Relaxed structures from a DFT study of the aqueous cleavage of the Ge-O bond of GeF3-OSi(OH)3 (a cluster model of a silicate of Ge) by HF; 3 further explicit waters

They can include metastable forms and fragments. Learned potentials proposed many of the starting structures.

The reactants' complex (4 F, 1 Ge, 10 H, 7 O and 1 Si atoms, singlet), relaxed in B3LYP-D4 in a continuum of water:
23
pbc="F F F"
O 2.108 -1.914 2.09
Si 1.179 -0.87 1.26
O 1.528 -0.781 -0.327
O 1.407 0.551 1.997
O -0.398 -1.377 1.404
Ge -1.995 -0.997 0.918
F -2.573 -2.052 -0.326
F -3.099 -1.163 2.234
F -2.187 0.615 0.312
F -0.684 0.893 -2.944
O 1.025 1.721 -1.468
O -0.039 2.592 0.908
O -0.084 -1.699 -2.198
H 2.188 -2.832 1.789
H 0.924 -1.216 -1.004
H 0.914 1.342 1.663
H -0.983 2.358 0.933
H -0.424 -0.847 -2.546
H 0.624 2.177 -0.689
H 0.019 3.494 1.261
H 1.387 0.887 -1.088
H -0.867 -2.168 -1.868
H 0.031 1.286 -2.311

The products' complex (4 F, 1 Ge, 10 H, 7 O and 1 Si atoms, singlet), relaxed in B3LYP-D4 in a continuum of water:
23
pbc="F F F"
O -1.939 1.125 -0.383
Si -2.036 0.317 1.025
O -3.586 0.233 1.52
O -1.263 1.013 2.273
O -1.404 -1.182 0.689
Ge 1.558 -0.492 -1.792
F 0.468 0.956 -1.556
F 2.973 0.59 -1.986
F 2.565 -1.978 -1.859
F 1.154 -0.571 -3.538
O 1.307 1.644 1.536
O -0.001 -1.67 -1.443
O 1.856 -0.489 0.154
H -1.089 1.095 -0.875
H -4.237 -0.206 0.951
H -0.327 1.28 2.119
H -1.244 -1.808 1.413
H 1.963 1.796 2.237
H 1.31 2.453 0.998
H -0.556 -1.493 -0.613
H -0.611 -1.729 -2.199
H 1.634 0.358 0.669
H 1.508 -1.243 0.66

An intermediate (4 F, 1 Ge, 10 H, 7 O and 1 Si atoms, singlet), relaxed in B3LYP-D4 in a continuum of water:
23
pbc="F F F"
O -1.535 -2.041 -0.297
Si -1.146 -0.93 0.859
O 0.156 -1.402 1.755
O -2.358 -0.722 1.929
O -0.721 0.384 0.057
Ge -0.119 0.954 -1.576
F 0.463 1.401 -3.229
F 0.711 2.4 -0.841
F -1.658 1.851 -1.889
F 1.404 -0.093 -1.398
O 2.095 2.161 1.473
O -0.926 -0.68 -2.484
O 2.393 -0.282 0.978
H -1.826 -2.941 -0.086
H 0.087 -2.106 2.419
H -3.253 -0.542 1.602
H 1.622 -0.771 1.404
H 1.54 2.381 0.691
H 1.537 2.332 2.249
H -1.67 -0.466 -3.073
H -1.258 -1.351 -1.825
H 2.309 0.725 1.276
H 2.154 -0.261 0.005

An intermediate (4 F, 1 Ge, 10 H, 7 O and 1 Si atoms, singlet), relaxed in B3LYP-D4 in a continuum of water:
23
pbc="F F F"
O -2.07 -1.224 -0.589
Si -1.446 -0.905 0.877
O -2.327 -1.836 1.884
O -1.524 0.697 1.269
O 0.14 -1.252 0.92
Ge 1.697 -0.661 1.479
F 1.684 -1.502 3.062
F 3.076 -1.621 0.95
F 1.803 0.903 2.291
F 1.524 -0.878 -2.462
O 0.066 2.073 -0.546
O 2.024 0.39 -0.16
O -0.623 0.264 -2.458
H -1.661 -0.753 -1.35
H -2.108 -1.846 2.828
H -2.394 1.1 1.416
H -0.557 1.828 0.176
H 0.166 3.038 -0.524
H 0.622 -0.425 -2.529
H 1.986 -0.151 -0.99
H 1.347 1.131 -0.296
H -0.45 1.086 -1.932
H -0.977 0.543 -3.319

An intermediate (4 F, 1 Ge, 10 H, 7 O and 1 Si atoms, singlet), relaxed in B3LYP-D4 in a continuum of water:
23
pbc="F F F"
O 2.316 2.369 -0.205
Si 0.943 2.025 0.595
O 1.156 1.797 2.192
O -0.133 3.24 0.532
O 0.29 0.665 -0.128
Ge 1.268 -0.998 -0.527
F 0.107 -1.298 -1.859
F 2.153 -2.527 -0.832
F 2.397 -0.026 -1.564
F 2.242 -0.637 0.959
O -2.475 -2.069 -0.09
O 0.027 -1.966 0.664
O -2.134 0.602 -0.527
H 2.622 1.688 -0.837
H 1.676 1.016 2.442
H -0.308 3.68 -0.313
H -2.349 0.849 -1.441
H -3.109 -2.365 0.584
H -0.781 0.642 -0.327
H -0.944 -2.028 0.383
H -2.621 -2.645 -0.859
H -2.393 -0.348 -0.432
H 0.05 -1.667 1.59

An intermediate (4 F, 1 Ge, 10 H, 7 O and 1 Si atoms, singlet), relaxed in B3LYP-D4 in a continuum of water:
23
pbc="F F F"
O -1.323 1.58 -0.184
Si -0.329 1.045 -1.391
O -0.9 1.483 -2.856
O 1.156 1.699 -1.34
O -0.217 -0.557 -1.141
Ge -1.311 -1.916 -0.86
F -2.634 -1.239 -1.893
F -2.42 -1.958 0.517
F -1.187 -3.326 -1.912
F -0.043 -2.702 0.235
O -0.864 0.536 2.317
O 2.798 0.47 0.496
O 1.08 -0.983 1.835
H -1.594 2.512 -0.178
H -1.817 1.265 -3.081
H 1.793 1.325 -0.686
H -1.086 0.981 1.463
H 3.296 1.069 1.078
H -0.639 1.247 2.937
H 1.771 -0.45 1.319
H 3.473 -0.066 0.045
H 0.283 -0.335 2.06
H 0.714 -1.683 1.223

An intermediate (4 F, 1 Ge, 10 H, 7 O and 1 Si atoms, singlet), relaxed in B3LYP-D4 in a continuum of water:
23
pbc="F F F"
O -1.706 -0.122 2.307
Si -0.415 -0.966 1.826
O -0.743 -2.199 0.835
O 0.385 -1.535 3.119
O 0.568 0.172 1.035
Ge 0.166 1.972 0.109
F -0.964 2.309 1.506
F 1.522 2.659 1.081
F -0.201 3.522 -0.716
F -1.242 1.108 -0.682
O 1.21 -0.834 -2.262
O 1.346 1.354 -1.194
O -1.253 -1.366 -1.689
H -1.67 0.85 2.17
H -1.01 -2.01 -0.099
H 0.943 -2.323 3.035
H 1.509 -0.057 0.931
H 0.259 -1.158 -2.114
H 1.806 -1.449 -1.799
H 1.612 2.051 -1.814
H 1.279 0.162 -1.777
H -1.906 -1.704 -2.322
H -1.495 -0.436 -1.485
